crystal, symmetry, functional, result
C9H10ClFO2S, P-1, r²SCAN+rVV10, nearest-neighbour bond length d(H–O) 0.99 Å; nearest-neighbour bond length d(C–H) 1.08 Å; nearest-neighbour bond length d(C–F) 1.35 Å; shortest C–C distance 1.38 Å; nearest-neighbour bond length d(O–S) 1.51 Å; nearest-neighbour bond length d(C–Cl) 1.80 Å
C16H2Br2F10N4, "P-1, #2", r²SCAN+rVV10, nearest-neighbour bond length d(C–H) 1.08 Å; nearest-neighbour bond length d(C–F) 1.33 Å; nearest-neighbour bond length d(C–N) 1.33 Å; shortest C–C distance 1.36 Å; nearest-neighbour bond length d(C–Br) 1.87 Å
Cd2OS, P3m1, r2SCAN, nearest-neighbour bond length d(Cd–O) 2.18 Å; nearest-neighbour bond length d(Cd–S) 2.48 Å
C14H19CrNO2S2, "P-1, #2", r²SCAN+rVV10, nearest-neighbour bond length d(H–C) 1.08 Å; nearest-neighbour bond length d(C–O) 1.16 Å; nearest-neighbour bond length d(N–C) 1.33 Å; nearest-neighbour bond length d(C–S) 1.71 Å; nearest-neighbour bond length d(Cr–C) 1.81 Å
Cs2SrVI6, Fm-3m, r²SCAN+U+rVV10, nearest-neighbour bond length d(V–I) 2.85 Å; nearest-neighbour bond length d(Sr–I) 3.17 Å; nearest-neighbour bond length d(Cs–I) 4.26 Å
CsBiZnF6, "P-31c, #163", r2SCAN, nearest-neighbour bond length d(Zn–F) 2.04 Å; nearest-neighbour bond length d(Bi–F) 2.27 Å; nearest-neighbour bond length d(Cs–F) 3.03 Å
Mg4ZrAg5, "P4/mmm, #123", r2SCAN, nearest-neighbour bond length d(Mg–Ag) 2.84 Å; nearest-neighbour bond length d(Zr–Ag) 3.01 Å
K2Na3OsO6, C2/m, r2SCAN, nearest-neighbour bond length d(Os–O) 1.85 Å; nearest-neighbour bond length d(Na–O) 2.31 Å; nearest-neighbour bond length d(K–O) 2.60 Å
Mg3MnSe4, P2/c, r2SCAN, nearest-neighbour bond length d(Mn–Se) 2.72 Å; nearest-neighbour bond length d(Mg–Se) 2.73 Å
Rb2PmDySe4, P2/m, r²SCAN+rVV10, nearest-neighbour bond length d(Dy–Se) 2.88 Å; nearest-neighbour bond length d(Pm–Se) 2.94 Å; nearest-neighbour bond length d(Rb–Se) 3.39 Å
CePdZn, "Pnma, #62", r2SCAN, nearest-neighbour bond length d(Pd–Zn) 2.68 Å; nearest-neighbour bond length d(Ce–Pd) 2.92 Å
Ba2Pt3CuGe4, "P-4m2, #115", r2SCAN, nearest-neighbour bond length d(Cu–Ge) 2.56 Å; nearest-neighbour bond length d(Pt–Ge) 2.56 Å; nearest-neighbour bond length d(Ba–Pt) 3.39 Å
Ga5Sn, Cmmm, r2SCAN, shortest Ga–Ga distance 2.74 Å; nearest-neighbour bond length d(Ga–Sn) 3.02 Å
Sc4Nb2In3C3, C2/c, r2SCAN, nearest-neighbour bond length d(Nb–C) 2.14 Å; nearest-neighbour bond length d(Sc–C) 2.30 Å; shortest In–In distance 3.06 Å
SrBiO3, "R-3c, #167", r2SCAN, nearest-neighbour bond length d(Bi–O) 2.20 Å; nearest-neighbour bond length d(Sr–O) 2.50 Å
C11H18INO, P-1, r²SCAN+rVV10, nearest-neighbour bond length d(H–O) 0.98 Å; nearest-neighbour bond length d(H–N) 1.04 Å; nearest-neighbour bond length d(C–H) 1.08 Å; shortest C–C distance 1.39 Å; nearest-neighbour bond length d(H–I) 2.56 Å